According to DFT-r2SCAN, TiNb2AuN in P4/mmm, No. 123 has an absorption cross section per unit volume of a small sphere in water from 400 to 700 nm of 13 μm²/μm³ and an absorption cross section per unit volume of a small sphere in water from 700 to 1350 nm of 4.1 μm²/μm³.
According to DFT-r2SCAN, La3NiCu3 in Imm2 has an absorption cross section per unit volume of a small sphere in water from 400 to 700 nm of 22 μm²/μm³ and an absorption cross section per unit volume of a small sphere in water from 700 to 1350 nm of 5.0 μm²/μm³.
At the DFT-r2SCAN level, V$_{6}$CrSi in Amm2 shows an absorption cross section per unit volume of a small sphere in water from 400 to 700 nm of 10 μm²/μm³ and an absorption cross section per unit volume of a small sphere in water from 700 to 1350 nm of 3.6 μm²/μm³.
According to DFT-r2SCAN, La$_{3}$CuAl$_{3}$ in C2/m has an absorption cross section per unit volume of a small sphere in water from 400 to 700 nm of 15 μm²/μm³ and an absorption cross section per unit volume of a small sphere in water from 700 to 1350 nm of 4.6 μm²/μm³.
At the DFT-r2SCAN level, SrPd$_{3}$P in Cm shows an absorption cross section per unit volume of a small sphere in water from 400 to 700 nm of 18 μm²/μm³ and an absorption cross section per unit volume of a small sphere in water from 700 to 1350 nm of 6.7 μm²/μm³.
At the DFT-r2SCAN level, CrFeIr in P$\bar{6}$m2 shows an absorption cross section per unit volume of a small sphere in water from 400 to 700 nm of 7.5 μm²/μm³ and an absorption cross section per unit volume of a small sphere in water from 700 to 1350 nm of 2.4 μm²/μm³.
According to DFT-r2SCAN, MnRh$_{3}$Zn$_{4}$ in P4/mmm has an absorption cross section per unit volume of a small sphere in water from 400 to 700 nm of 17 μm²/μm³ and an absorption cross section per unit volume of a small sphere in water from 700 to 1350 nm of 6.0 μm²/μm³.
At the DFT-r2SCAN level, Sr$_{3}$Zn$_{2}$Al$_{3}$ in Cmcm shows an absorption cross section per unit volume of a small sphere in water from 400 to 700 nm of 18 μm²/μm³ and an absorption cross section per unit volume of a small sphere in water from 700 to 1350 nm of 6.7 μm²/μm³.
According to DFT-r2SCAN, Ca$_{2}$Ag$_{5}$ in Ibam has an absorption cross section per unit volume of a small sphere in water from 400 to 700 nm of 43 μm²/μm³ and an absorption cross section per unit volume of a small sphere in water from 700 to 1350 nm of 2.9 μm²/μm³.
According to DFT-r2SCAN, Nb$_{6}$Zn$_{7}$ in R$\bar{3}$m has an absorption cross section per unit volume of a small sphere in water from 400 to 700 nm of 13 μm²/μm³ and an absorption cross section per unit volume of a small sphere in water from 700 to 1350 nm of 4.1 μm²/μm³.
At the DFT-r2SCAN level, ScCoCu in Imma shows an absorption cross section per unit volume of a small sphere in water from 400 to 700 nm of 16 μm²/μm³ and an absorption cross section per unit volume of a small sphere in water from 700 to 1350 nm of 4.6 μm²/μm³.
According to r2SCAN+rVV10, Au$_{3}$Sb$_{2}$Te$_{2}$ in P$\bar{1}$ has an absorption cross section per unit volume of a small sphere in water from 400 to 700 nm of 14 μm²/μm³ and an absorption cross section per unit volume of a small sphere in water from 700 to 1350 nm of 5.0 μm²/μm³.